## Cu2InGaTe4 (I-4)
hybrid DFT (HSE06) results
BTE-calculated κ_latt in the direction of easiest heat flow at room temperature (DFT-HSE06): 7.07 W/(m K)

## MgP2 (Pna21)
hybrid DFT (HSE06) results
calculated direct band gap: 2.32 eV

## BaSi2-type strontium digermanide
DD-RSH-CAM with spin-orbit coupling results
calculated difference between the lowest direct and fundamental band gaps (E_dir − E_g) in DD-RSH-CAM: 0.25 eV

## iron phosphate (Cmcm), wavelength: 209
hybrid DFT (HSE06) results
index of refraction at λ = 209 nm (HSE06): 1.74
HSE06 birefringence at 209 nm: 0.029